Calculated properties

We ran GGA-PBEsol on Pd1 Rh1 (P4/mmm) (at the lattice parameters of RhNi) and found that its basal-plane ρ_e-ph at 300 K is 3.688 μΩ cm, its e-ph resistivity at 300 K (I ∥ c) is 3.464 μΩ cm, its EPC constant λ is 0.280 and its mean free path of electrons at 300 K is 11.02 nm.